Computed values

(010)-oriented Pt2B surface (space group Pnnm, no. 58), 11.2 Å thick layer by vdW-DF3-opt1 => workfunction 5.3 eV
(010)-oriented Sc2SiSe surface (space group Cmcm, no. 63), 10.4 Å thick layer by r²SCAN => workfunction 3.5 eV
(110)-oriented TaWGe2Si2 surface (space group P4/mmm, no. 123), 11.6 Å thick layer by DFT-LDA => workfunction 4.6 eV
(100)-oriented YFeGe surface (space group I4/mmm, no. 139), 4.0 Å thick layer by r²SCAN (remark: doubtful) => workfunction 3.5 eV